First-principles data

Task: estimate the rev-vdW-DF2 result for the reaction Co(tmeda)Cl2* → Co(CH3N(CH2)CH2CH2N(CH3)CH3)Cl2* + H* on Si-terminated CoSi2(111) (tmeda: tetramethylethylenediamine) (remark: this method missed its lab check).
Answer: activation barrier from the adsorbed reactant 0.96 eV and energy of the transition state relative to the gas-phase reactant -1.01 eV

Q: What does ωB97M-V/SMD//B3LYP-D4 with no outer waters and a literature proton hydration energy give for the aqueous half-reaction [IrCl2(H2O)4]²⁺ + e⁻ ⇌ [IrCl2(H2O)4]⁺ (remark: this method missed its lab check; the method's mean absolute error on like measurements is 0.49 V)?
A: The standard reduction potential vs SHE is 2.47 V.

Task: estimate the r2SCAN+rVV10 result for polar orthorhombic (Pca21) HfO2 with 12.5% Si on the cation sites, the dopants filling adjacent cation planes in turn, normal to the a axis (σ = 0, Hf28Si4O64 simulation cell, monodomain, direction 1 = longest axis, direction 3 = +P defined from the fluorite structure) (remark: not checked against measurements).
Answer: piezoelectric constant e33 -1.22 C/m², piezoelectric constant e31 -1.38 C/m², piezoelectric constant e32 -1.26 C/m², piezoelectric constant e15 -0.22 C/m² and piezoelectric constant e24 0.76 C/m²

Q: What does DFT (r2SCAN) give for the N_O defect in melt-quenched amorphous InGaZnO4 (quench rate: 3 K/ps) (charge +1, as N bonded to an O, with O bonded to Ga at 2.01 Å, In at 2.29 Å, Zn at 2.46 Å, and N bonded to In at 2.10 Å, In at 2.28 Å, In at 2.32 Å) (remark: a learned potential made the glass)?
A: The O-N bond length is 1.562 Å, the highest harmonic wavenumber of the defect's atoms, with the host held is 714 cm-1, the Bader charge of that O is -0.90 e and the Bader charge of that N is -0.90 e.

Task: estimate the HISS result for a C vacancy in 4H-silicon carbide (C(k) site, total magnetization 0 μ_B (q = 0) and 1 μ_B (q = -1)) (remark: one charge is never the lowest (negative U)).
Answer: mass-weighted displacement ΔQ between the charge states (0/-1) 2.25 amu^½ Å and largest displacement of an atom between the charge states (0/-1) 0.23 Å

Task: estimate the RPBE on r2SCAN+rVV10 geometries result for an MFM capacitor at 0 V (ferroelectric: tetragonal P4mm BaTiO3 (001), both electrodes: Pt (001)) (single-domain TiO2-terminated slab at -1% biaxial misfit strain, 17 cation layers thick, fcc Pt constrained to the slab's in-plane lattice, abrupt contacts) (remark: not checked against measurements; sensitive to the k-mesh; carriers spilled into the film in r2SCAN+rVV10, so barriers and fields reflect a pinned band edge, not the interface).
Answer: out-of-plane electric field in the film (negative if it opposes the polarization) -2.1 MV/cm

Task: estimate the DD-PBE0 on HSE06 geometries result for interstitial N in wurtzite AlN (P63mc) (charge +1, spin 1, about Cs symmetry).
Answer: net spin on all the Al atoms 0.14 electrons and net spin on all the N atoms 1.86 electrons

Q: What does binary-encounter-Bethe (BEB) theory on Hartree-Fock orbitals with an ωB97M-V threshold give for gaseous TiCp(OMe) (name: (cyclopentadienyl)(methoxo)titanium) (remark: not checked against measurements; Hartree-Fock's electronic state may differ from DFT's)?
A: The total electron-impact ionization cross section at 8 eV is 0.236 Å², the total electron-impact ionization cross section at 10 eV is 0.774 Å², the total electron-impact ionization cross section at 12 eV is 1.82 Å², the total electron-impact ionization cross section at 15 eV is 3.57 Å², the total electron-impact ionization cross section at 20 eV is 7.33 Å² and the total electron-impact ionization cross section at 30 eV is 13.0 Å².